When the band of the antisymmetric Mo-Cl stretch of Cl bonded to Mo (one mode per cell) at the reacting site before the step O-MoCl4* + H2S → O-MoCl3(SH)* + HCl (earlier: MoCl5 binds at O-H and loses Cl as HCl) on (101) surface of α-cristobalite SiO2 with 4.9 Q³ silanols/nm² (in-plane cell area of 1.6 nm²) is calculated with r²SCAN+rVV10 (remark: not checked against measurements), the IR band intensity per simulation cell (electric field along the surface normal) is 5.2 km/mol.

When a pair made of P incorporated on the C sublattice and Mg incorporated on the Si sublattice in 4H-SiC [P6_3mc, no. 186] (4H polytype, charge 0, Cs but nearly C3v symmetry, local vibrational mode: the 2nd highest of 4, in a phonon gap) is calculated with DFT (r2SCAN), the fraction of the mode's kinetic energy on a C atom 2.02 Å from the defect's Mg atom is 0.32, the fraction of the mode's kinetic energy on a C atom 2.03 Å from the defect's Mg atom is 0.25, the mode kinetic energy fraction on the defect Mg is 0.13, the fraction of the mode's kinetic energy on a C atom 2.52 Å from the defect's Mg atom is 0.04 and the kinetic energy distribution (KED) fraction for one silicon atom in the vicinity of the defect is 0.04.

We ran rev-vdW-DF2 on H2 on the Si-terminated (10-12) surface of TaSi2 precovered with 15.7 H/nm² (in-plane cell area 1.53 nm²) (remark: the surface itself rearranges; the layer rearranges into a lower form than its reference; the search may have missed a lower arrangement of the layer) and found that its Bader net charge Q_ads is -0.01 e, its adsorption-induced work function change is 0.00 eV and its largest harmonic frequency of the adsorbed species is 4275 cm-1.

We ran harmonic transition-state theory on r²SCAN+rVV10//rev-vdW-DF2 on the decomposition of surface-bound RuH2(PF3)4 to surface-bound RuH(PF3)4 and H on Al-terminated RuAl(100) bearing an H precoverage of 13.6 per nm² (in-plane cell area 1.61 nm²) (remark: the same calculation in rev-vdW-DF2 missed its lab check on clean surfaces' barriers; any barrier to entering the layer is left out; only an estimate, as no saddle converged; may be too fast, as any rise to the separated fragments isn't counted) and found that its log₁₀ of the reaction probability per gas-surface collision at 300 °C, without blocking by the layer is 0.0.

When an unsupported w-AlN(0001) film (P6_3mc, 7 cation layers) (2×2 supercell, 3 × (OH⁻ on the +P face, H⁺ on the −P face), 1 Lu_Al per 33 Å² cell in the outermost −P cation layer) is calculated with one-shot HSE06 on r²SCAN+rVV10 orbitals and geometries (remark: the same calculation in r2SCAN+rVV10 missed its lab check), the energy change on moving Lu from the film's middle to the site, negative if favorable is 0.085 eV per Lu.

We ran optB88-vdW//rev-vdW-DF2 on C adlayer on θ-CuAl2(101) (Al/Cu termination) (in-plane cell area 1.41 nm²) (remark: not checked against measurements; the surface itself rearranges; may be far too high, as forms that rebuild the surface were set aside) and found that its average formation energy per adsorbed species at 8.5 per square nanometre, relative to CH4 and H2 in the gas phase is 1.89 eV.

When the gas-phase oxidative addition WCp2 + PH3 → WH(PH2)Cp2 is calculated with r²SCAN-D4//ωB97X-D3(BJ) (remark: the same calculation in ωB97M-V missed its lab check on transition metals' reaction enthalpies; strong spin-orbit coupling is left out), the ΔH_rxn at 298 K is -165.7 kJ mol⁻¹.

We ran DFT (r2SCAN) on Mo3Al [Pm-3n, no. 223] (Cr3Si-type phase, stretched in the [100] direction under uniaxial stress conditions) (remark: past the first instability in r2SCAN) and found that its lowest phonon frequency at 20% tensile strain (small-supercell wavevectors, translational modes excluded, negative if imaginary) is -1.56 THz.